Calculated properties

| formula | space group | system | method | remark | result |
|---|---|---|---|---|---|
| Cs$_{3}$H$_{2}$F | P$\bar{3}$m1 | - | r2SCAN | without LO-TO splitting | highest optical phonon frequency at Γ 733 cm⁻¹ |
| LaInF$_{6}$ | Fm$\bar{3}$m | +2% biaxial strain parallel to (001) | vdW-DF3-opt1 | - | atomic volume 22.0 Å³ per atom |
| VPd$_{2}$Pt | P4/mmm | - | SevenNet-0 (machine-learned potential) | - | max. Γ phonon freq. (computed cell) 207.9 cm⁻¹; ΔH$_{mix}$ relative to VPt$_{3}$ (Pm$\bar{3}$m) and VPd$_{3}$ (Pm$\bar{3}$m) -13.35 meV/atom |
| ordered W$_{0.25}$Mo$_{0.75}$ | Immm | - | PBEsol | without LO-TO splitting | highest optical phonon frequency at Γ 268 cm⁻¹ |
| Y$_{2}$CuZnP$_{2}$O$_{2}$ | P$\bar{4}$m2 | keeping the Y$_{2}$CuZnAs$_{2}$O$_{2}$ lattice | HSE06 | without LO-TO splitting | highest optical phonon frequency at Γ 527 cm⁻¹ |
| ordered BaLaIn$_{0.5}$Ga$_{1.5}$Al$_{2}$ | I4mm | - | HSE06 | - | formation enthalpy -0.45 eV atom⁻¹ |
| Sc$_{4}$TiO$_{8}$ | C2/m | - | RS-DDH | - | computed minimum direct energy gap 5.106 eV |
| ordered Ga$_{0.2}$Al$_{0.8}$N | Immm | at 6 gigapascals | PBEsol | - | atomic volume 8.3 Å³ per atom |